Calculated properties

Calculations on the surface reaction CHCCHCCCHCHO_ads → CHCCHCCCHCO_ads + H_ads on single-crystal Ru(10-11) with rev-vdW-DF2 (remark: this method missed its lab check) yield an activation barrier from the adsorbed reactant of 0.10 eV and an energy of the transition state relative to the gas-phase reactant of -7.58 eV.